When Ag10Te (Cmcm) is calculated with r2SCAN+rVV10, the net spin moment is 0.0 μB/atom.